r²SCAN+rVV10 predicts that the band of the symmetric C-H stretch of CH3 bonded to N (6 modes per cell) at the reacting site after the step Mg-O-H* + Hf(NMe2)4 → Mg-O-Hf(NMe2)3* + HNMe2 (earlier: MgCp2 binds at O-H and loses Cp as CpH, then H2O replaces the grafted group's Cp with OH, releasing CpH) on α-cristobalite SiO2(101) surface with 4.9 single silanol groups per nm² (A_cell = 1.6 nm²) (remark: the product may have lower forms) has a mean bond distance of the stretching bonds of 1.100 Å and a Cartesian interatomic force constant along the bond of 27.7 eV/Å².